Simulation summary

## Cr2S2ICl [Pmm2, #25]
r²SCAN+rVV10 results
volume: 22.8 Å³/atom

## LiSrH2I [P4/nmm]
r2SCAN results
formation energy: -0.91 eV/atom

## Ru3YSi2 [P6/mmm, #191]
r2SCAN results
spin polarisation of the current, negative for the minority spin: 3 %
lowest plasma frequency of any direction: 3.00 eV
highest plasma frequency of any direction: 8.45 eV
resistivity times mean free path: 10.4 10⁻¹⁶ Ω m²
resistivity times mean free path, along the best axis: 5.0 10⁻¹⁶ Ω m²
resistivity times mean free path, along the worst axis: 23.0 10⁻¹⁶ Ω m²

## Zn3Rh2Y [Pma2, #28]
PBEsol results
formation energy: -0.52 eV/atom

## Rb6MoN4 [P63mc]
r²SCAN+rVV10 results
volume: 23.0 Å³/atom

## InGa2Al2Sb5 [R3m]
HSE06 results
calculated band gap: 0.61 eV

## SrRe2O8 [P21/c]
r2SCAN results
electronic permittivity: 2.61
lowest optical vibration at Γ: 20 cm⁻¹
highest vibration at Γ, with the longitudinal shift: 1029 cm⁻¹

## KWO2N [Pbcm], start: r²SCAN
G₀W₀@r²SCAN results
least direct gap by G0W0 from r2SCAN: 4.38 eV
excess of the least direct gap over the band gap by G0W0 from r2SCAN: 0.00 eV

## zircon-type scandium orthoarsenate [I41/amd, #141]
r²SCAN+D4 results
formation energy: -2.53 eV/atom

## Th4PdAg [I422]
r2SCAN results
density: 11.59 g/cm³
energy above competing phases: 18 meV/atom
cohesive energy: 5.40 eV/atom
states at Fermi level: 1.01 per eV per atom

## Hg2GeSe4 [Pc, #7]
r²SCAN+rVV10 results
hole mass in the heaviest direction: 1.54 mₑ
holes' distance to the next band at their edge: 0.16 eV
electrons' least distance to the next band, among the states near their edge: 0.70 eV
holes' least distance to the next band, among the states near their edge: 0.07 eV
mean mass of the heavier carrier: 0.57 mₑ

## RhAsS [Pmn21, #31]
r2SCAN results
formation energy: -0.71 eV/atom

## BeYbRb2I6 [Cmc21, #36]
HSE06 results
calculated least direct gap: 3.50 eV

## Pd6LuNaB2 [Fm-3m, #225]
r2SCAN results
volume: 15.0 Å³/atom

## ScHg2CsCl6 [I-4m2, #119]
r²SCAN+rVV10 results
density: 3.60 g/cm³
cohesive energy: 3.03 eV/atom

## Pb2CaS3 [P-3m1, #164]
r2SCAN results
remark: without LO-TO splitting
highest zone-center phonon frequency: 268 cm-1